Task: estimate the transition-state theory on HSE06-D3(BJ)//r²SCAN+rVV10 result for the reaction O-H* + Ru(tmm)(CO)3 → O-Ru(CO)3(tmm·H)* (Ru(tmm)(CO)3 = tricarbonyl(trimethylenemethane)ruthenium) at a full inhibitor layer of butylphosphonic acid (bound by BuPO3H2 + OH* → PC4H10O3* + H2O; 3.4 per nm²), less one molecule per cell, on amorphous SiO2 with 4.1 OH per nm² (1.45 nm² cell, gas at 10 Pa) (remark: not checked against measurements; one patch of a glass that a learned potential made; the product can fall back, so it assumes a further step that takes 1 s; the slab has a lower form; with estimated vibrations).
Answer: log10 of the net rate per site in s⁻¹, ignoring competing reactions (150 °C) -17.5, log10 of the net rate per site in s⁻¹, ignoring competing reactions (250 °C) -16.9 and log10 of the net rate per site in s⁻¹, ignoring competing reactions (350 °C) -16.5

Task: estimate the transition-state theory on r²SCAN+rVV10 result for the reaction [C5H13O2Si]* + Ru(tmm)(CO)3 → [C5H13O2Si]Ru(tmm)(CO)2* + CO (Ru(tmm)(CO)3 = tricarbonyl(trimethylenemethane)ruthenium) at a full inhibitor layer of trimethoxy(propyl)silane (bound by Si(nPr)(OMe)3 + H* → SiC5H13O2* + CH4O; 2.3 per nm²), less one molecule per cell, on hydroxylated monoclinic ZrO2(-111), with 4.5 bridging OH per nm² (1.33 nm² cell, gas at 10 Pa) (remark: not checked against measurements; from a constrained structure, not a true saddle; with estimated vibrations).
Answer: log10 of the prefactor of the reaction from the adsorbed state in s⁻¹ (250 °C) 13.1 and log10 of the rate constant of the reaction from the adsorbed state in s⁻¹ (250 °C) -22.1

Task: estimate the ωB97M-V/SMD//B3LYP-D4 with 12 explicit outer waters and a learned potential's vibrations result for the aqueous conversion of [Hf(HO2)(OH)(H2O)5]²⁺ (dodecahedral, singlet, ligand bound by 1 O and 1 OH, protonated at coordinated O) to [Hf(HO2)(OH)(H2O)4]²⁺ (pentagonal bipyramidal, singlet, ligand bound by 1 O and 1 OH, protonated at coordinated O) (balanced by liquid water; ligand, in any protonation state: peroxide) (remark: not checked against measurements; unsure by about 10 kJ/mol).
Answer: standard Gibbs energy change at 25 °C 1.0 kJ/mol

Task: estimate the PBE0-D3(BJ) on r²SCAN+rVV10 geometries result for the reaction Si-O + H2 → Si-H + H-O of one molecule with one Si-O bond in amorphous SiOCN with 11% H (modelled as Si40O40N18C10H14) (at one 1.67 Å bond picked for a low transition state, with the attacked Si bonded to 3 O and 1 C, and the leaving O to 2 Si at an angle of 158° to the bond) (remark: the glass is a bond-switching model).
Answer: calculated gap of the cell at Γ (before the molecule comes) 6.46 eV, calculated gap of the cell at Γ (with the molecule beside it, before it reacts) 6.54 eV and calculated gap of the cell at Γ (in the product) 6.51 eV

Task: estimate the rev-vdW-DF2 on r²SCAN+rVV10 geometries result for one Ni atom on free-standing monolayer InSe with one Se vacancy in the upper face (remark: not checked against measurements).
Answer: barrier to pass through the sheet from its deepest site 2.00 eV

Task: estimate the LAK on r²SCAN geometries result for a Zn atom (neighbours O at 1.94, 1.99, 2.03 and 2.03 Å; nearest metal Ga at 3.02 Å; 2.9 Å from the defect) at an O vacancy (charge +2; the missing O was bonded to 3 In and 1 Ga; nearest metals Ga at 2.1 Å, In at 2.3 Å, In at 2.4 Å, In at 2.8 Å and Zn at 2.9 Å) in amorphous In-Ga-Zn oxide (In:Ga:Zn = 3:2:1) (remark: such values missed their lab check; a learned potential made the glass; includes a lasting rearrangement of the glass).
Answer: quadrupole coupling C_Q of ⁶⁷Zn 21.5 MHz and field-gradient asymmetry η 0.63

Q: What does rev-vdW-DF2 give for the reaction H2* → 2 H* on Ru(0001) precovered with 1.9 PhEt per nm² (1.59 nm² cell, PhEt: ethylbenzene) (remark: this method missed its lab check on clean surfaces' barriers)?
A: The reverse activation barrier from the separately adsorbed products is 0.74 eV and the energy of the transition state relative to the gas-phase reactant is -0.34 eV.

Q: What does HSE06 ΔSCF on r²SCAN+rVV10 geometries give for a Hf atom (bonded to 4 N, and to 2 O of the surface) of intact adsorbed Hf(NMe2)4 on clean amorphous InGaZnO4 (θ = 0.86 nm⁻²) (remark: its lab check passed, but had no case like this; one small patch, and a learned potential made the glass; partly dissociated, with a bond stretched by over 18%; its calibration, in a metal, may not carry over; less sure for a transition metal in a compound)?
A: The core-level Hf 4f7/2 binding energy (from the vacuum level of the adsorbate-free surface, calibrated to one measured line) is 22.36 eV.

Task: estimate the HISS result for H at an interstitial site in a-In2O3 (180-atom supercell, sample 2) (remark: a learned potential made the glass; not checked against measurements).
Answer: transition level below conduction band (+1/-1, between each charge's most stable site, counting only the hydride at -1) -1.09 eV and transition level below conduction band (+1/-1, between each charge's most stable site) -1.04 eV

Task: estimate the RPBE ΔSCF on r²SCAN+rVV10 geometries result for a Si atom (in SiH; bonded to H, and to 4 W of the surface) of reacted SiH2I2 (split into SiH2 (on W) and 2 × I (on W)) on bare W(110) (coverage 0.88 per nm²) (remark: not checked against measurements; other products may be lower).
Answer: core-level Si 2p3/2 binding-energy shift (relative to Si bonded to 2 H and 2 I in gaseous SiH2I2, after adding the adsorbate-free surface's work function) -3.68 eV

Q: What does optB88-vdW//rev-vdW-DF2 give for CH3CH(CH2)CH3 ligand loss from Al(CH3CH(CH2)CH3)I* to give AlI* and CH3CH(CH2)CH3* on the Al-terminated (110) surface of Al3Ta (remark: this method puts whole depositions too far uphill; the surface itself rearranges)?
A: The reaction energy (each species adsorbed separately) is 0.54 eV.

Task: estimate the DFT-r2SCAN result for an O atom (bonded to 3 Ga; 3.83 Å from the defect) at an O vacancy (charge +2; the missing O was bonded to 4 Ga; nearest metals Ga at 2.1 Å, Ga at 2.2 Å, Ga at 2.3 Å, Ga at 2.4 Å and Ga at 3.3 Å) in Ga2O3 in the amorphous state (remark: not checked against measurements; a learned potential made the glass; without the cell's charged background, about 0.2 eV higher per unit of positive charge; with the core hole its sign may differ).
Answer: initial-state O 1s binding-energy shift (relative to its element's mean in the defect-free film) -0.27 eV and initial-state O 1s binding-energy shift (relative to the same atom without the defect) 0.10 eV

Q: What does transition-state theory on optB88-vdW//r²SCAN+rVV10 give for the reaction Mo(MeCp)(CO)2(NO) → Mo(MeCp)(CO)(NO)* + CO (Mo(MeCp)(CO)2(NO) = dicarbonyl(methylcyclopentadienyl)(nitrosyl)molybdenum) at a full inhibitor layer of acetic acid (bound by AcOH + NH2* → C2H3O2* + NH3; 4.3 per nm²), less one molecule per cell, on a-Si3N4 surface bearing 4.3 NH2 groups and 4.3 NH groups per nm² (10 Pa gas pressure, 1.16 nm² cell) (remark: not checked against measurements; its edge-sharing tetrahedra may be unusually reactive; one patch of a glass that a learned potential made; the slab has a lower form; with estimated vibrations)?
A: The log10 of the rate constant of the reaction from the adsorbed state in s⁻¹ (250 °C) is -4.4.

Task: estimate the r²SCAN+rVV10 result for a 2-atom Al cluster on Si(111), with one H on each top Si atom (lowest form found, unreacted with the surface) (remark: this method missed its lab check; rests on an intact structure that is metastable against reacting with the surface).
Answer: binding energy per atom against isolated adatoms (positive if bound) 0.50 eV, energy to detach one atom as an isolated adatom 1.01 eV, energy per atom relative to the bulk metal 2.41 eV and binding energy per atom against free atoms (positive if bound) 1.32 eV

Q: What does scalar-relativistic ωB97M-V give for an isolated neutral Se–Kr atom pair (lowest-lying state found, central collision (b = 0), energy in the centre-of-mass frame) (remark: not checked against measurements)?
A: The distance of closest approach (at 1000 eV) is 0.617 Å and the distance of closest approach (at 3000 eV) is 0.4311 Å.

Task: estimate the DFT-r2SCAN result for an H-occupied O vacancy in amorphous In-Zn oxide with In:Zn = 1:3 (total charge -1, r(H–Zn)₁ = 1.70 Å, r(H–Zn)₂ = 1.79 Å, r(H···O) = 2.50 Å to the nearest O) (remark: a learned potential made the glass; this method's wavenumbers just missed their lab check).
Answer: highest harmonic wavenumber of H 1330 cm-1 and Bader charge of H -0.45 e

Task: estimate the rev-vdW-DF2//r²SCAN+rVV10 result for the reaction SiH3* → SiH3(g) (desorption of a radical) at a surface C atom at a step's edge on 4H-SiC(0001) with single-bilayer steps and hydrogen passivation everywhere but the reaction site (next to an H-covered C atom, in-plane cell area 2.62 nm²) (remark: not checked against measurements).
Answer: desorption energy 3.40 eV

Task: estimate the ωB97M-V//ωB97X-D3(BJ) result for the gas-phase dissociative ionization e⁻ + TaCl5(NHMe2) → TaCl4(NHMe2) + Cl⁺ + 2 e⁻ (remark: not checked against measurements).
Answer: thermochemical threshold energy at 0 K 16.54 eV

Q: What does a collision-limit estimate on PBE0-D3(BJ) give for the gas-phase reaction Mg(SiH3)Cl → MgCl + SiH3 (remark: not checked against measurements)?
A: The log10 of an upper bound on the high-pressure rate constant in s⁻¹ (200 °C) is -8.9, the log10 of an upper bound on the high-pressure rate constant in s⁻¹ (300 °C) is -4.3 and the log10 of an upper bound on the high-pressure rate constant in s⁻¹ (400 °C) is -1.1.

Task: estimate the RPBE on rescaled rev-vdW-DF2 geometries result for Hf occupying a single Si vacancy 2.6 Å below the MnP-type RhSi(011) surface with Si termination (axes chosen so that b < a < c) (remark: the same calculation in rev-vdW-DF2 missed its lab check on pure metals; reference state: a whole plane shifted sideways, so it may depend on the slab's size).
Answer: segregation energy (from the like site 4.2 Å deep, negative if this site is favored) -0.93 eV

Q: What does LC-ωPBE-D3(BJ)/SMD//B3LYP-D4 give for oxidation by aqueous H2O2 of the Si–H bond in SiGe modeled as a SiH(GeH3)2–H cluster (extra explicit H2O: 3, etchant: 1 M, path: alternative to the lowest found, mechanism: one-step oxidation) (remark: this method missed its lab check; a closed shell was kept, though an open one is lower)?
A: The Gibbs energy barrier at 25 °C (largest rise from the reactants or any minimum reached first) is 208.3 kJ/mol.

Q: What does harmonic transition-state theory on r²SCAN+rVV10//rev-vdW-DF2 give for the reaction SiH3Cl* → SiH2Cl* + H* on Si-terminated C54-TiSi2(111) precovered with 8.8 Si per nm² (1.36 nm² cell) (remark: the same calculation in rev-vdW-DF2 missed its lab check on clean surfaces' barriers)?
A: The log10 of the forward rate constant in s⁻¹ (200 °C) is 2.6, the log10 of the forward rate constant in s⁻¹ (300 °C) is 4.2, the log10 of the forward rate constant in s⁻¹ (400 °C) is 5.2, the log10 of the backward rate constant in s⁻¹ (300 °C, per site at unit coverages) is -1.1 and the log10 of the reaction probability per collision from the gas (300 °C) is -8.3.

Q: What does PBEsol + Boltzmann transport with a constant relaxation time give for LiPdIn2 (space group #225) (r2SCAN lattice parameters and atomic positions) (remark: the same calculation in r2SCAN missed its lab check on Hall coefficients for a constant mean free path)?
A: The ordinary weak-field Hall coefficient at 295 K (negative if electron-like) is 1.34 ×10⁻¹⁰ m³/C.

Task: estimate the ωB97M-V//ωB97X-D3(BJ) result for the Ti(SiH3)Cl2 + Cl⁺ + 2e⁻ channel in the electron ionization of gas-phase Ti(SiH3)Cl3 (remark: not checked against measurements).
Answer: thermochemical threshold energy at 0 K 17.13 eV